Simulation summary

cubic BaFeO₃ (space group Pm-3m, No. 221) | SCAN | density of states within about 0.4 eV of the Fermi level 0.181 states/eV per atom | spin polarisation near the Fermi level 20.82 % | largest spin moment on one atom 3.448 μB
fluorite-type PtIn₂, mercury substituting for indium (Hg_{In}), substitution level 1/16 | DFT-LDA | density of states within about 0.4 eV of the Fermi level 0.412 states/eV per atom
Cr4AuGaC2 (space group P-6m2), Se substituting for C, 1 in 8 | r2SCAN+rVV10 (remark: doubtful: the cells may be in different spin or electronic states, so their differences needn't come from the stated change) | density of states within about 0.4 eV of the Fermi level 0.772 states/eV per atom
Na₂MgIrO₄ (space group P2/m, No. 10), chlorine substituting for oxygen (Cl_{O}) (6-fold site), substitution level 1/16 | optPBE-vdW | density of states within about 0.4 eV of the Fermi level 0.428 states/eV per atom | spin polarisation near the Fermi level -20.84 % | net spin moment of the cell 2.022 μB | largest spin moment on one atom 0.430 μB
Zr₃PtPd₂Zn₃ (space group P31m, No. 157) | HSE12 | density of states within about 0.4 eV of the Fermi level 0.481 states/eV per atom
Sn₄AsSeS₂ (space group P2/m, No. 10) | r2SCAN+SOC | density of states within about 0.4 eV of the Fermi level 0.345 states/eV per atom
La₂Ir₃ZnGe₄ (space group C222, No. 21), neutral lanthanum vacancy defect (Vac_{La}), 30-atom supercell | r2SCAN meta-GGA | density of states within about 0.4 eV of the Fermi level 0.497 states/eV per atom
LiSr₃IrO₆ (space group R-3c, No. 167), lanthanum substituting for strontium (La_{Sr}), substitution level 1/12 | r2SCAN meta-GGA (remark: doubtful: the cells may differ in a second way, such as a distortion that only some of them made, so their differences needn't come from the stated change) | density of states within about 0.4 eV of the Fermi level 0.259 states/eV per atom | spin polarisation near the Fermi level -88.22 %
CaAg₆Al₆ (space group C2/m, No. 12), indium substituting for silver (In_{Ag}) (site 3 of 3), substitution level 1/12 | mBEEF | density of states within about 0.4 eV of the Fermi level 0.285 states/eV per atom
ScNbAs (space group P4/nmm) | r2SCAN+SOC | density of states within about 0.4 eV of the Fermi level 0.599 states/eV per atom
Fe2Co (space group I4/mmm) | DFT (PBEsol) | density of states within about 0.4 eV of the Fermi level 0.684 states/eV per atom | spin polarisation near the Fermi level -30.36 % | largest spin moment on one atom 2.620 μB
Y₂Zn₆Ge₃ (space group P-62m, No. 189) | r2SCAN+rVV10 | density of states within about 0.4 eV of the Fermi level 0.160 states/eV per atom
Hf₃ZrSe₄Te₄ (space group P3m1, No. 156) | r2SCAN+D3(BJ) | density of states within about 0.4 eV of the Fermi level 0.192 states/eV per atom
Hf₅TiC₆ (space group P4/mmm, No. 123), neutral hafnium vacancy defect (Vac_{Hf}) (site 3 of 3), 48-atom supercell | r2SCAN+rVV10 | density of states within about 0.4 eV of the Fermi level 0.190 states/eV per atom
Y₃MoC₃ (space group Cmcm, No. 63) | OFR2 | density of states within about 0.4 eV of the Fermi level 0.424 states/eV per atom
TiV₅Sb₂ (space group P-4m2, No. 115), neutral hydrogen interstitial (Hᵢ), 32-atom supercell | r2SCAN+SOC | density of states within about 0.4 eV of the Fermi level 0.894 states/eV per atom
Ca₂Ir₃ZnGa₄ (space group P-4m2, No. 115) | r2SCAN meta-GGA | density of states within about 0.4 eV of the Fermi level 0.436 states/eV per atom
Mo₃Se₃I (space group R-3, No. 148), neutral iodine-on-molybdenum antisite defect (I_{Mo}), 28-atom supercell | HSEsol | density of states within about 0.4 eV of the Fermi level 0.234 states/eV per atom
Mo3Si4 (space group I4/mmm) | DFT (PBEsol) | density of states within about 0.4 eV of the Fermi level 0.260 states/eV per atom
W₃SnS₇Se (space group P3m1, No. 156), neutral tungsten vacancy defect (Vac_{W}) (site 2 of 3), 36-atom supercell | r2SCAN+SOC | density of states within about 0.4 eV of the Fermi level 0.092 states/eV per atom
ScTi₂NbC₄ (space group Imma, No. 74) | r2SCAN+rVV10 | density of states within about 0.4 eV of the Fermi level 0.157 states/eV per atom
Mg₅Pb₃S₄Se₂Te₂ (space group I4mm, No. 107) | DFT (PBEsol) | density of states within about 0.4 eV of the Fermi level 0.041 states/eV per atom
LaIrO₄ (space group P2₁/c, No. 14) | r2SCAN+rVV10 | density of states within about 0.4 eV of the Fermi level 0.632 states/eV per atom
TiSnSe₄ (space group P-1, No. 2), hafnium substituting for tin (Hf_{Sn}), substitution level 1/4 | TM (remark: doubtful: the cells may differ in a second way, such as a distortion that only some of them made, so their differences needn't come from the stated change) | density of states within about 0.4 eV of the Fermi level 0.272 states/eV per atom